Computed values

[DFT (r2SCAN)] NaCu2Mo2Cl9 (P-6): maximum local magnetic moment = 1.35 μ_B, net magnetization = 0.14 T
[r2SCAN+U] tetragonal Ni3O4 (I4/mmm) (remark: the magnetic order is undecided): maximum local magnetic moment = 1.55 μ_B, net magnetization = 0.70 T, absolute spin polarisation at the Fermi level = 100 %, FM stabilisation energy against the most favourable competing order = 2 meV per magnetic atom
[r2SCAN+rVV10] tetragonal Eu2SiSe4 (I-42d): maximum local magnetic moment = 6.86 μ_B, net magnetization = 0.74 T, FM stabilisation energy against the most favourable competing order = 4 meV per magnetic atom
[DFT (r2SCAN)] monoclinic Cr2MnCoP2 (P2_1/m): maximum local magnetic moment = 2.72 μ_B, net magnetization = 0.00 T, absolute spin polarisation at the Fermi level = 0.0 %
[r2SCAN+U] LiMn2AsO6 (R3): maximum local magnetic moment = 4.02 μ_B, net magnetization = 0.99 T, FM stabilisation energy against the most favourable competing order = 7.5 meV per magnetic atom
[DFT (r2SCAN)] CsTi2Cl7 (P21/m): maximum local magnetic moment = 0.75 μ_B, net magnetization = 0.00 T
[DFT-PBE] cubic HfVCoAl (F-43m): maximum local magnetic moment = 2.18 μ_B, net magnetization = 0.58 T, FM stabilisation energy against the most favourable competing order = 93 meV per magnetic atom
[DFT (r2SCAN)] cubic MnCoRh2 (Fm-3m) (remark: the magnetic order is undecided): maximum local magnetic moment = 3.78 μ_B, net magnetization = 0.14 T, absolute spin polarisation at the Fermi level = 71 %, FM stabilisation energy against the most favourable competing order = -65 meV per magnetic atom